Relaxed structures from a DFT study of Ni on Ga's site at the threading edge (a-type) dislocation in GaN (P63mc)

They can include metastable forms and reference structures, such as a clean host or a free molecule. Learned potentials proposed many of the starting structures, and made any amorphous part.

The defect in the dipole's cell (Ga339N340Ni, charge -1, net moment 2 μB), relaxed in r2SCAN:
680
Lattice="27.1075 0 -0.0001 1.6682 27.6389 -0.0003 0 0 10.3674" pbc="T T T"
Ga 19.462 0.156 -0.001
Ga 22.811 0.185 0.003
Ga 16.082 0.297 0
Ga 26.229 0.363 0.004
Ga 2.531 0.546 0.003
Ga 12.682 0.504 0.001
Ga 5.928 0.695 0.002
Ga 9.291 0.681 0.002
Ga 21.139 2.881 -0.001
Ga 24.464 2.942 0
Ga 0.736 3.099 0
Ga 4.155 3.298 0
Ga 7.617 3.461 0.001
Ga 4.534 17.348 0.001
Ga 7.626 17.408 0.001
Ga 10.716 17.367 0.001
Ga 26.898 19.876 0.005
Ga 2.906 20.055 0.004
Ga 6.048 20.149 0.002
Ga 12.338 20.096 0.001
Ga 9.2 20.162 0.002
Ga 28.22 22.702 0.005
Ga 4.367 22.84 0.001
Ga 7.619 22.901 0.001
Ga 10.866 22.879 0
Ga 22.795 25.015 0.008
Ga 19.358 25.152 0.001
Ga 26.296 25.269 0.012
Ga 2.586 25.45 0.003
Ga 15.945 25.375 -0.001
Ga 12.585 25.548 0
Ga 5.944 25.586 0.001
Ga 9.264 25.623 0.001
Ga 25.075 22.56 0.103
N 18.027 8.421 1.946
N 21.156 8.364 1.946
N 24.293 8.404 1.946
N 27.403 8.542 1.946
N 14.937 8.569 1.947
N 3.322 8.776 1.939
N 11.921 8.785 1.939
N 6.144 9.175 1.891
N 9.104 9.179 1.891
N 22.697 11.149 1.934
N 19.63 11.166 1.935
N 16.6 11.319 1.939
N 25.749 11.266 1.936
N 1.631 11.511 1.939
N 13.609 11.534 1.939
N 4.57 11.806 1.924
N 10.678 11.816 1.925
N 7.624 11.93 1.92
N 21.164 13.896 1.916
N 24.199 13.968 1.921
N 18.165 14.058 1.928
N 15.19 14.293 1.938
N 27.158 14.26 1.936
N 3.034 14.496 1.934
N 12.214 14.519 1.936
N 6.082 14.639 1.934
N 9.168 14.647 1.935
N 22.672 16.593 1.872
N 19.707 16.76 1.906
N 16.765 17.05 1.934
N 25.574 17.017 1.935
N 1.478 17.213 1.936
N 13.769 17.251 1.94
N 4.53 17.359 1.942
N 7.625 17.416 1.942
N 10.719 17.379 1.942
N 21.253 19.419 1.869
N 18.42 19.79 1.924
N 23.854 19.789 1.949
N 26.933 19.917 1.938
N 15.41 19.975 1.939
N 2.912 20.061 1.948
N 12.327 20.103 1.945
N 6.049 20.15 1.948
N 9.197 20.164 1.948
N 24.997 22.529 1.941
N 19.463 0.135 1.969
N 22.81 0.162 1.97
N 16.085 0.268 1.967
N 26.233 0.338 1.966
N 2.532 0.515 1.966
N 12.683 0.475 1.966
N 5.929 0.675 1.971
N 9.29 0.662 1.971
N 17.829 2.903 1.963
N 21.137 2.864 1.962
N 24.463 2.918 1.964
N 14.478 3.043 1.964
N 0.739 3.071 1.964
N 4.156 3.265 1.969
N 11.074 3.252 1.969
N 7.617 3.452 1.983
N 19.52 5.61 1.957
N 22.774 5.608 1.957
N 16.26 5.693 1.959
N 26.053 5.69 1.959
N 2.277 5.858 1.963
N 12.953 5.859 1.964
N 5.693 6.134 1.975
N 9.545 6.136 1.975
N 20.798 22.309 1.964
N 17.404 22.586 1.954
N 28.228 22.692 1.954
N 4.374 22.829 1.955
N 14.115 22.766 1.954
N 7.621 22.891 1.956
N 10.863 22.871 1.956
N 22.807 24.996 1.98
N 19.359 25.121 1.971
N 15.941 25.35 1.962
N 26.301 25.255 1.969
N 2.591 25.425 1.962
N 12.583 25.53 1.963
N 5.945 25.565 1.963
N 9.264 25.606 1.964
Ga 22.698 18.363 2.515
Ga 19.477 1.989 2.591
Ga 22.804 2.012 2.593
Ga 16.126 2.112 2.592
Ga 26.186 2.168 2.594
Ga 12.736 2.316 2.595
Ga 2.484 2.351 2.597
Ga 5.913 2.531 2.6
Ga 9.315 2.52 2.599
Ga 17.872 4.747 2.591
Ga 21.145 4.707 2.591
Ga 24.429 4.761 2.592
Ga 0.649 4.903 2.593
Ga 14.568 4.882 2.592
Ga 4.043 5.099 2.598
Ga 11.19 5.091 2.597
Ga 7.618 5.316 2.636
Ga 22.737 7.45 2.591
Ga 16.433 7.534 2.593
Ga 19.575 7.452 2.591
Ga 25.893 7.529 2.593
Ga 1.902 7.68 2.595
Ga 13.338 7.685 2.594
Ga 4.917 7.896 2.595
Ga 10.328 7.897 2.595
Ga 21.161 10.2 2.588
Ga 24.256 10.241 2.589
Ga 18.074 10.259 2.59
Ga 15.037 10.414 2.591
Ga 27.316 10.383 2.591
Ga 3.202 10.619 2.589
Ga 12.044 10.628 2.589
Ga 6.123 10.966 2.589
Ga 9.126 10.97 2.589
Ga 19.629 12.993 2.582
Ga 22.701 12.976 2.58
Ga 25.752 13.1 2.585
Ga 16.614 13.159 2.586
Ga 1.613 13.361 2.586
Ga 13.633 13.38 2.588
Ga 4.59 13.618 2.591
Ga 10.66 13.629 2.591
Ga 7.626 13.729 2.591
Ga 21.157 15.705 2.565
Ga 24.228 15.788 2.569
Ga 18.166 15.889 2.578
Ga 15.209 16.14 2.586
Ga 27.137 16.118 2.581
Ga 3.036 16.324 2.59
Ga 12.212 16.347 2.591
Ga 6.088 16.457 2.592
Ga 9.163 16.465 2.593
Ga 19.755 18.574 2.556
Ga 16.86 18.896 2.584
Ga 25.428 18.907 2.561
Ga 1.396 19.044 2.588
Ga 13.836 19.086 2.589
Ga 4.498 19.186 2.591
Ga 7.624 19.243 2.592
Ga 10.748 19.208 2.591
Ga 22.223 20.97 2.563
Ga 18.984 21.559 2.572
Ga 26.609 21.723 2.563
Ga 15.704 21.792 2.58
Ga 2.774 21.887 2.584
Ga 12.461 21.931 2.587
Ga 6.009 21.98 2.59
Ga 9.235 21.995 2.59
Ga 21.041 24.145 2.588
Ga 24.614 24.254 2.578
Ga 17.59 24.407 2.585
Ga 28.041 24.509 2.583
Ga 14.221 24.597 2.588
Ga 4.298 24.658 2.59
Ga 7.612 24.727 2.591
Ga 10.906 24.706 2.59
Ga 22.806 26.872 2.591
Ga 19.415 26.97 2.59
Ga 26.228 27.072 2.59
Ga 16.008 27.184 2.591
Ga 2.533 27.253 2.593
Ga 5.926 27.406 2.594
Ga 12.62 27.372 2.593
Ga 9.274 27.452 2.594
Ga 7.624 8.45 2.72
N 22.692 18.318 4.446
N 21.147 4.722 4.55
N 24.429 4.779 4.55
N 22.735 7.45 4.539
N 16.44 7.527 4.538
N 19.576 7.45 4.539
N 25.888 7.526 4.537
N 1.885 7.669 4.533
N 13.357 7.671 4.534
N 4.883 7.87 4.524
N 10.364 7.87 4.524
N 7.626 8.154 4.512
N 18.067 10.243 4.531
N 21.159 10.188 4.53
N 24.261 10.227 4.53
N 15.029 10.392 4.533
N 27.327 10.362 4.531
N 3.214 10.597 4.529
N 12.036 10.606 4.53
N 6.14 10.922 4.507
N 9.112 10.926 4.507
N 19.615 12.97 4.519
N 22.705 12.955 4.518
N 16.598 13.135 4.527
N 25.774 13.072 4.522
N 1.635 13.333 4.529
N 13.616 13.354 4.531
N 4.609 13.593 4.523
N 10.645 13.604 4.524
N 7.627 13.706 4.52
N 21.145 15.673 4.491
N 24.25 15.749 4.498
N 18.151 15.865 4.515
N 15.194 16.114 4.53
N 27.164 16.082 4.526
N 3.054 16.303 4.531
N 12.199 16.327 4.532
N 6.096 16.443 4.531
N 9.16 16.45 4.531
N 19.743 18.549 4.479
N 25.487 18.842 4.519
N 16.858 18.87 4.527
N 1.412 19.03 4.535
N 13.833 19.07 4.536
N 4.505 19.179 4.539
N 7.627 19.238 4.539
N 10.746 19.199 4.539
N 22.212 21.062 4.524
N 18.986 21.572 4.546
N 26.649 21.723 4.529
N 15.705 21.796 4.546
N 2.78 21.893 4.545
N 12.461 21.936 4.547
N 6.011 21.988 4.547
N 9.236 22.001 4.547
N 24.608 24.322 4.548
N 19.476 2.013 4.557
N 22.809 2.039 4.557
N 16.124 2.14 4.556
N 26.187 2.202 4.555
N 12.733 2.346 4.56
N 2.486 2.385 4.56
N 9.313 2.543 4.569
N 5.915 2.555 4.569
N 17.874 4.762 4.55
N 0.645 4.926 4.551
N 14.573 4.901 4.552
N 4.039 5.126 4.561
N 11.194 5.115 4.561
N 7.619 5.326 4.595
N 21.042 24.192 4.566
N 17.59 24.438 4.554
N 28.046 24.543 4.554
N 14.22 24.619 4.553
N 4.3 24.682 4.554
N 7.613 24.745 4.554
N 10.905 24.724 4.553
N 22.81 26.903 4.566
N 19.412 27.005 4.56
N 26.229 27.114 4.556
N 16.004 27.218 4.557
N 2.536 27.29 4.557
N 5.929 27.434 4.56
N 12.617 27.399 4.559
N 9.274 27.474 4.56
Ga 22.677 16.588 5.149
Ga 21.295 19.406 5.125
Ga 19.462 0.157 5.183
Ga 22.811 0.19 5.186
Ga 16.084 0.295 5.184
Ga 26.233 0.37 5.189
Ga 2.533 0.548 5.187
Ga 12.683 0.503 5.184
Ga 5.928 0.695 5.186
Ga 9.291 0.681 5.185
Ga 17.829 2.922 5.182
Ga 21.138 2.883 5.183
Ga 24.464 2.944 5.183
Ga 0.737 3.102 5.184
Ga 14.479 3.068 5.182
Ga 4.156 3.298 5.184
Ga 11.074 3.283 5.183
Ga 7.617 3.462 5.185
Ga 19.523 5.62 5.18
Ga 22.774 5.62 5.18
Ga 16.265 5.702 5.178
Ga 26.049 5.704 5.179
Ga 2.269 5.872 5.175
Ga 12.961 5.868 5.174
Ga 5.694 6.162 5.172
Ga 9.543 6.162 5.171
Ga 18.029 8.415 5.181
Ga 21.157 8.363 5.18
Ga 24.293 8.402 5.181
Ga 27.399 8.533 5.182
Ga 14.943 8.555 5.182
Ga 3.313 8.758 5.182
Ga 11.93 8.763 5.182
Ga 6.175 9.12 5.162
Ga 9.074 9.124 5.162
Ga 22.701 11.142 5.178
Ga 19.626 11.157 5.179
Ga 16.593 11.304 5.18
Ga 25.758 11.254 5.18
Ga 1.64 11.492 5.179
Ga 13.602 11.512 5.18
Ga 4.588 11.78 5.177
Ga 10.659 11.789 5.177
Ga 7.624 11.906 5.176
Ga 21.162 13.887 5.171
Ga 18.157 14.045 5.175
Ga 24.212 13.957 5.173
Ga 27.172 14.24 5.175
Ga 15.179 14.271 5.178
Ga 3.048 14.477 5.181
Ga 12.2 14.497 5.182
Ga 6.088 14.625 5.182
Ga 9.162 14.632 5.182
Ga 19.716 16.753 5.165
Ga 16.765 17.028 5.175
Ga 25.581 16.981 5.168
Ga 1.481 17.195 5.184
Ga 13.765 17.231 5.183
Ga 4.533 17.348 5.185
Ga 7.625 17.408 5.185
Ga 10.715 17.367 5.185
Ga 23.862 19.626 5.213
Ga 18.456 19.762 5.177
Ga 26.917 19.894 5.193
Ga 15.429 19.96 5.182
Ga 2.906 20.054 5.187
Ga 6.047 20.149 5.186
Ga 12.334 20.096 5.185
Ga 9.198 20.162 5.185
Ga 20.828 22.31 5.168
Ga 17.422 22.593 5.172
Ga 28.231 22.709 5.19
Ga 4.369 22.84 5.185
Ga 14.125 22.775 5.18
Ga 7.62 22.901 5.184
Ga 10.867 22.879 5.183
Ga 22.8 25.023 5.194
Ga 19.364 25.146 5.184
Ga 26.309 25.295 5.198
Ga 15.948 25.373 5.183
Ga 2.589 25.454 5.187
Ga 12.586 25.548 5.183
Ga 5.945 25.586 5.185
Ga 9.265 25.623 5.185
Ga 25.14 22.642 5.292
N 21.256 19.42 7.035
N 12.682 0.476 7.15
N 17.829 2.903 7.147
N 21.137 2.864 7.146
N 24.463 2.918 7.148
N 14.478 3.043 7.148
N 0.738 3.071 7.148
N 19.52 5.61 7.14
N 22.774 5.608 7.14
N 16.26 5.693 7.143
N 26.053 5.689 7.143
N 2.277 5.857 7.147
N 12.953 5.859 7.147
N 18.027 8.421 7.13
N 21.156 8.364 7.129
N 24.293 8.404 7.129
N 27.403 8.542 7.129
N 14.938 8.569 7.13
N 3.322 8.776 7.122
N 11.921 8.785 7.122
N 6.144 9.175 7.074
N 9.104 9.179 7.074
N 22.697 11.149 7.117
N 19.63 11.166 7.119
N 16.6 11.32 7.123
N 25.749 11.265 7.12
N 1.632 11.51 7.122
N 13.61 11.534 7.123
N 4.57 11.805 7.108
N 10.678 11.816 7.109
N 7.624 11.93 7.104
N 21.164 13.897 7.1
N 24.199 13.967 7.103
N 18.166 14.06 7.113
N 15.19 14.293 7.121
N 27.158 14.258 7.118
N 3.034 14.496 7.118
N 12.214 14.519 7.12
N 6.082 14.639 7.118
N 9.168 14.647 7.118
N 22.672 16.59 7.057
N 19.711 16.766 7.092
N 16.766 17.05 7.117
N 25.575 17.009 7.109
N 1.477 17.212 7.122
N 13.769 17.25 7.124
N 4.53 17.359 7.125
N 7.625 17.416 7.126
N 10.719 17.379 7.126
N 18.423 19.788 7.111
N 23.875 19.759 7.116
N 26.931 19.911 7.122
N 15.412 19.975 7.124
N 2.912 20.061 7.13
N 12.327 20.103 7.13
N 6.049 20.15 7.132
N 9.197 20.164 7.132
N 20.778 22.319 7.134
N 25.002 22.525 7.113
N 17.397 22.589 7.133
N 28.228 22.69 7.137
N 4.374 22.828 7.139
N 14.113 22.767 7.137
N 7.62 22.891 7.14
N 10.862 22.871 7.139
N 2.591 25.424 7.146
N 15.94 25.351 7.145
N 12.582 25.53 7.146
N 5.945 25.565 7.147
N 9.264 25.606 7.148
N 19.463 0.134 7.153
N 22.81 0.161 7.154
N 16.084 0.269 7.15
N 26.232 0.337 7.15
N 2.532 0.515 7.15
N 5.928 0.675 7.155
N 9.29 0.662 7.155
N 4.156 3.265 7.153
N 11.073 3.253 7.153
N 7.617 3.452 7.167
N 5.693 6.134 7.159
N 9.545 6.136 7.159
N 22.805 24.993 7.165
N 19.356 25.123 7.153
N 26.298 25.253 7.155
Ga 22.689 18.357 7.721
Ga 19.477 1.988 7.776
Ga 22.804 2.012 7.777
Ga 16.126 2.113 7.776
Ga 26.185 2.167 7.779
Ga 12.736 2.316 7.779
Ga 2.484 2.35 7.781
Ga 5.913 2.531 7.784
Ga 9.315 2.52 7.783
Ga 17.872 4.747 7.775
Ga 21.146 4.707 7.775
Ga 24.429 4.76 7.775
Ga 0.649 4.903 7.777
Ga 14.568 4.883 7.775
Ga 4.043 5.099 7.782
Ga 11.189 5.091 7.781
Ga 7.617 5.316 7.82
Ga 22.737 7.45 7.775
Ga 16.433 7.534 7.776
Ga 19.575 7.452 7.775
Ga 25.893 7.528 7.776
Ga 1.902 7.679 7.778
Ga 13.338 7.685 7.778
Ga 4.917 7.896 7.779
Ga 10.328 7.898 7.779
Ga 21.161 10.2 7.772
Ga 24.255 10.241 7.773
Ga 18.074 10.259 7.774
Ga 15.037 10.414 7.775
Ga 27.317 10.383 7.775
Ga 3.202 10.618 7.773
Ga 12.044 10.628 7.773
Ga 6.123 10.966 7.773
Ga 9.126 10.97 7.773
Ga 19.629 12.993 7.768
Ga 22.701 12.976 7.765
Ga 25.752 13.099 7.769
Ga 16.615 13.161 7.77
Ga 1.613 13.359 7.771
Ga 13.634 13.38 7.772
Ga 4.59 13.618 7.775
Ga 10.66 13.629 7.775
Ga 7.626 13.729 7.775
Ga 21.157 15.704 7.756
Ga 24.229 15.785 7.759
Ga 18.168 15.891 7.763
Ga 15.209 16.14 7.77
Ga 27.138 16.113 7.77
Ga 3.036 16.323 7.776
Ga 12.212 16.347 7.775
Ga 6.088 16.457 7.777
Ga 9.163 16.465 7.776
Ga 19.762 18.579 7.757
Ga 16.861 18.894 7.771
Ga 25.451 18.882 7.796
Ga 1.398 19.043 7.778
Ga 13.836 19.086 7.773
Ga 4.498 19.186 7.776
Ga 7.624 19.243 7.776
Ga 10.748 19.208 7.775
Ga 22.141 20.984 7.783
Ga 18.966 21.565 7.758
Ga 26.611 21.718 7.755
Ga 15.699 21.792 7.764
Ga 2.775 21.886 7.77
Ga 12.459 21.931 7.77
Ga 6.009 21.98 7.774
Ga 9.234 21.995 7.773
Ga 21.033 24.15 7.775
Ga 24.608 24.245 7.774
Ga 17.586 24.409 7.77
Ga 28.041 24.507 7.77
Ga 14.22 24.598 7.772
Ga 4.297 24.658 7.774
Ga 7.611 24.727 7.775
Ga 10.906 24.706 7.774
Ga 22.807 26.871 7.776
Ga 19.414 26.972 7.774
Ga 26.227 27.07 7.778
Ga 16.007 27.185 7.775
Ga 2.533 27.252 7.778
Ga 5.926 27.405 7.777
Ga 12.62 27.373 7.776
Ga 9.274 27.452 7.777
Ga 7.624 8.45 7.903
N 22.753 18.345 9.614
N 19.477 2.012 9.741
N 22.809 2.036 9.741
N 16.123 2.142 9.74
N 26.185 2.197 9.74
N 12.733 2.347 9.743
N 2.485 2.384 9.744
N 21.147 4.721 9.733
N 17.874 4.762 9.734
N 24.429 4.778 9.734
N 0.644 4.924 9.735
N 14.573 4.902 9.736
N 4.039 5.125 9.745
N 11.193 5.115 9.745
N 22.735 7.449 9.722
N 16.44 7.528 9.722
N 19.576 7.45 9.723
N 25.888 7.525 9.721
N 1.886 7.668 9.717
N 13.357 7.672 9.718
N 4.884 7.869 9.708
N 10.364 7.87 9.708
N 7.626 8.154 9.696
N 18.068 10.245 9.715
N 21.159 10.188 9.714
N 24.261 10.226 9.714
N 15.031 10.393 9.717
N 27.328 10.36 9.715
N 3.215 10.594 9.713
N 12.036 10.606 9.713
N 6.14 10.922 9.691
N 9.112 10.926 9.691
N 19.62 12.975 9.704
N 22.705 12.953 9.701
N 16.601 13.138 9.711
N 25.775 13.067 9.706
N 1.638 13.327 9.713
N 13.617 13.355 9.715
N 4.61 13.592 9.707
N 10.646 13.604 9.708
N 7.628 13.707 9.704
N 21.16 15.684 9.679
N 24.255 15.74 9.684
N 18.161 15.871 9.699
N 15.199 16.115 9.714
N 27.169 16.067 9.712
N 3.057 16.302 9.715
N 12.202 16.327 9.716
N 6.097 16.443 9.715
N 9.161 16.45 9.715
N 19.791 18.567 9.676
N 25.51 18.788 9.714
N 16.873 18.871 9.713
N 1.42 19.03 9.721
N 13.838 19.07 9.72
N 4.508 19.18 9.723
N 7.628 19.238 9.723
N 10.748 19.199 9.723
N 22.141 21.114 9.701
N 18.96 21.583 9.729
N 26.647 21.715 9.714
N 15.697 21.797 9.73
N 2.778 21.894 9.73
N 12.459 21.936 9.731
N 6.011 21.988 9.731
N 9.235 22.001 9.731
N 24.597 24.287 9.74
N 17.584 24.442 9.738
N 28.043 24.537 9.738
N 14.218 24.62 9.737
N 4.299 24.682 9.738
N 7.613 24.745 9.737
N 10.905 24.724 9.737
N 19.409 27.011 9.744
N 26.224 27.1 9.743
N 16.003 27.22 9.74
N 2.535 27.287 9.741
N 5.929 27.433 9.743
N 12.616 27.399 9.743
N 9.274 27.474 9.744
N 9.313 2.543 9.753
N 5.915 2.555 9.753
N 7.619 5.326 9.779
N 21.027 24.205 9.751
N 22.81 26.899 9.75
Ga 6.175 9.12 10.346
Ga 9.074 9.124 10.345
Ga 22.699 16.623 10.323
Ga 19.73 16.766 10.345
Ga 21.386 19.42 10.33
Ni 23.924 19.774 10.339
Ga 17.829 2.922 10.365
Ga 14.478 3.069 10.366
Ga 11.074 3.283 10.366
Ga 19.523 5.619 10.364
Ga 22.774 5.62 10.364
Ga 16.265 5.702 10.362
Ga 26.049 5.703 10.363
Ga 2.269 5.87 10.359
Ga 12.961 5.869 10.358
Ga 5.694 6.161 10.356
Ga 9.543 6.162 10.355
Ga 18.029 8.416 10.365
Ga 21.157 8.363 10.364
Ga 24.292 8.401 10.364
Ga 27.4 8.531 10.366
Ga 14.944 8.556 10.366
Ga 3.314 8.756 10.365
Ga 11.931 8.764 10.365
Ga 22.701 11.142 10.362
Ga 19.628 11.16 10.363
Ga 16.595 11.306 10.364
Ga 25.759 11.252 10.364
Ga 1.641 11.489 10.362
Ga 13.603 11.512 10.364
Ga 4.588 11.779 10.361
Ga 10.66 11.789 10.361
Ga 7.625 11.907 10.36
Ga 21.169 13.896 10.354
Ga 24.212 13.955 10.357
Ga 18.162 14.05 10.358
Ga 27.174 14.235 10.359
Ga 15.181 14.272 10.362
Ga 3.047 14.476 10.364
Ga 12.201 14.497 10.365
Ga 6.088 14.625 10.366
Ga 9.162 14.632 10.366
Ga 16.771 17.029 10.359
Ga 25.582 16.984 10.353
Ga 1.478 17.194 10.363
Ga 13.768 17.231 10.366
Ga 18.482 19.764 10.357
Ga 15.438 19.959 10.365
Ga 20.792 22.32 10.356
Ga 17.41 22.596 10.359
Ga 14.121 22.775 10.364
